Computed values

r²SCAN predicts that the beta-K2SO4-type Ba₂SiO₄ (100) surface (outermost layer Ba, subsurface 3 O, Si and BaO) has a position of filled surface states above the valence band edge of 0.68 eV, an empty surface state depth below E_C of 1.24 eV and a mean of the two principal surface stresses (tension positive) of 0.4 N/m.
r2SCAN with HSE06 band edges gives an Al-for-Si substitution (Al_Si) in Cu1 In1 S4 Si1 (I-4) a (0/-) acceptor level above the valence band of 0.85 eV and a (0/-) acceptor level below the conduction band of 1.87 eV.
r²SCAN gives the P3 Pr1 Si1 (110) surface (Pna2₁) (outermost layer Pr, subsurface P, Pr, SiP, SiP₂, P, Si, 4 P, P and PrP₂) an E_surf of 0.67 J/m².
r2SCAN with HSE06 band edges predicts that a Be-for-Al substitution (Be_Al) in α-AlF₃ (R-3c) (remark: further charges may be stable) has a zero-phonon line (ZPL) for electron capture at q = 0 of 6.78 eV, a structural relaxation energy after a defect of charge 0 captures an electron of 2.10 eV, an average phonon energy for electron capture in charge state 0 of 65 meV, a lower bound on the Huang–Rhys factor S for electron capture in charge state 0 of 32.3, a classical barrier height E_b for radiationless electron capture at defect charge 0 of 2.61 eV and a peak emission energy E_em for electron capture at charge 0 (if radiative) of 4.68 eV.
r2SCAN+rVV10 predicts that the Al2 Bi6 Ca5 (120) surface (Pbam) (outermost layer a half layer of Ca, subsurface CaBi) has a vacuum work function of 3.77 eV.
r²SCAN gives the (101) surface of chalcopyrite ZnSiP2 (I-42d) (ending in half a plane of P over Zn) a surface relaxation Δz of the outer P atoms (relative to the slab center, outward positive) of -0.29 Å.
HSE predicts that the K2 Mn1 S2 (130) surface (Ibam) (outermost layer K, subsurface a half layer of S and KS, from the bulk band edges) has an ionization potential of 3.52 eV.
r2SCAN+rVV10 with HSE06 band edges predicts that a Zn-for-Ga substitution (Zn_Ga) in Ga1 Sb1 has a (0/-) acceptor level above the valence band of 0.02 eV and a (0/-) acceptor level below the conduction band of 0.86 eV. Measurements on Ga1 Sb1 (F-43m) find a defect level above the valence band of 0.024 eV (for Zn, acceptor) and a defect level above the valence band of 0.037 eV (for Zn, acceptor).